Calculations on ordered SnSe0.5S0.5 (space group P-1) (superlattice, 2/2 stacking) with r2SCAN+rVV10 yield a Se–neighbour distance averaged over the 5 closest atoms of 2.998 Å.
With r²SCAN, we obtain for Pb3Se2I2 (space group C2/m) a Se–neighbour distance averaged over the 5 closest atoms of 3.025 Å.